Calculated properties

formula & symmetry & system & theory & result \\
\hline
wurtzite boron nitride & - & (0001) in-plane biaxial strain of +2.4%, no out-of-plane cell relaxation & GGA-PBE & E(ε) − E(0) 20.06 meV per atom; average in-plane normal stress (+ tensile, − compressive) 22.63 GPa \\
MoWS$_{2}$Te$_{2}$ & #156 & [1$\bar{1}$00]–[11$\bar{2}$0] shear strain: +2.25% & optB88-vdW & E(ε) − E(0) 2.221 meV per atom; shearing stress 1.404 GPa \\
Ca3PCl3 & Pm-3m & +1.2% shear strain between [110] and [001] & PET-OMAD-S+D3(BJ) (machine-learned potential) & E(ε) − E(0) 0.242 meV per atom; shearing stress 0.267 GPa \\
Pt5NiGe2Si2 & Cm & -2% biaxial strain in the (001) plane & SevenNet-l3i5 (machine-learned potential) & E(ε) − E(0) 7.561 meV per atom; average in-plane normal stress (+ tensile, − compressive) -4.048 GPa \\